Calculated properties

Crystal	Symmetry	Case	Method	Remark	Result	lab value
(0001) InBiS2 surface	R-3m	-	r2SCAN+rVV10	-	E_vac − E_VBM 4.64 eV	-
ZnLuPO	R-3m	-	r2SCAN+rVV10	-	formation energy per atom -2.06 eV atom⁻¹	-
V6SnO8F6	C2/m	-	r²SCAN	the magnetic order is undecided	net magnetic moment μ 0.57 μ_B/atom	-
GdCuO3	Pbcm	-	r²SCAN	-	net magnetic moment μ 0.00 μ_B/atom	-
CdCuDy	P-62m	-	r²SCAN	-	V/N 20.4 A^3/atom	-
Au2SnS2	P21/c	(20-1) surface	r²SCAN	-	surface energy σ 0.17 J/m2	-
(130) orthorhombic CrB surface	-	no spin	PBEsol	-	surface energy σ 3.59 J/m2	-
TaRe5Te8	P1	-	r2SCAN+rVV10	-	V/N 25.3 A^3/atom	-
WBi2O6	Aea2	-	HSE06	-	low-frequency dielectric constant 38.8	WBi2O6 (russellite, Pca21): static permittivity 60 (298 K)
AlGaCd2Sb2Te2	Pm	bands: hse06, direction: fastest, kelvin: 300, field: 100, length: 50	ensemble Monte Carlo (on r2SCAN's valleys corrected by HSE06)	-	electron peak velocity v_peak 1.28 10⁷ cm/s; field required for 90% of maximum electron velocity 6.3 kV/cm; electron velocity roll-off from the peak field E_p to 2E_p 16 %; electron drift velocity at 100 kV/cm 0.54 10⁷ cm/s; ensemble-averaged electron energy at a field strength of 100 kV/cm 0.826 eV; mean electron velocity over the first 50 nm of travel (E = 100 kV/cm) 3.90 10⁷ cm/s	-
CuLuO3	Pnma	-	r2SCAN+U	-	K_0 196 GPa	-
Cs4AgNi2AuO8	Cm	element: Ni	PBEsol+U+V (U and V by linear response)	-	maximum atomic moment m_max within PBEsol+U+V 0.91 μB	-